- Ba₂₂O₃₉Rb₂Si₈ (P2/m): r²SCAN density 5.59 g/cm³, energy above competing phases 12 meV/atom, cohesive energy 5.82 eV/atom
- pre-perovskite O₃PbTi (I4/m): r²SCAN density 6.84 g/cm³, energy above competing phases 5 meV/atom, cohesive energy 5.74 eV/atom [observed: O3PbTi (P4mm): density 7.9 g/cm³ (single crystal)]